Calculated properties

[PET-OMat-S (machine-learned potential)] AlGeSr in #187: lowest optical phonon at the zone centre (negative if imaginary) = 62.91 cm⁻¹
[PBE] half-Heusler HfPdSn in F-43m: lowest optical phonon at the zone centre (negative if imaginary) = 145.6 cm⁻¹
[PET-OMat-S (machine-learned potential)] GeSi4C4Sn in Imm2: lowest optical phonon at the zone centre (negative if imaginary) = 101.4 cm⁻¹
[PBEsol] WMoO6 in P4mm, -1.6% biaxial strain in the (001) plane (remark: doubtful): lowest optical phonon at the zone centre (negative if imaginary) = -430.0 cm⁻¹
[PET-OMat-S (machine-learned potential)] HfNZr in #65, uniaxially strained by +1% along [010]: lowest optical phonon at the zone centre (negative if imaginary) = -81.93 cm⁻¹
[PBEsol+D3] AsIn2N in #115: lowest optical phonon at the zone centre (negative if imaginary) = 58.72 cm⁻¹
[MACE-MPA-0+D3(BJ) (machine-learned potential)] barium yttrium niobate in #123: lowest optical phonon at the zone centre (negative if imaginary) = -235.6 cm⁻¹
[PBE] GeCSi10 in Cm, +2.25% shear strain between [010] and [001]: lowest optical phonon at the zone centre (negative if imaginary) = 104.9 cm⁻¹